Within harmonic transition-state theory on r²SCAN+rVV10//rev-vdW-DF2, the reaction Nb(CH3)2Cl2* → Nb(CH3)2Cl* + Cl* on Si-terminated NbSi2(10-12) (remark: the same calculation in rev-vdW-DF2 missed its lab check on barriers; the surface itself rearranges; the barrier may be far too high, as the path may not begin at the reactant's lowest pose) is found to have a log10 of the forward rate constant in s⁻¹ at 200 °C of 4.5, a log10 of the forward rate constant in s⁻¹ at 300 °C of 6.0, a log10 of the forward rate constant in s⁻¹ at 400 °C of 7.0 and a 300 °C reverse rate constant per site at unit coverages, log10(k/s⁻¹) of -0.4.
H⁺ release from [Cr(H₂O)₆]²⁺ yielding [Cr(OH)(H₂O)₄]⁺ + H₂O in water was studied in ωB97M-V/SMD//B3LYP-D4 with no outer waters and a literature proton hydration energy (remark: this method missed its lab check; the method's mean absolute error on like measurements is 4.1 log units), where its acidity constant pK_a at 25 °C equals 5.2 and its standard reaction free energy ΔG° at 25 °C equals 29.4 kJ mol⁻¹.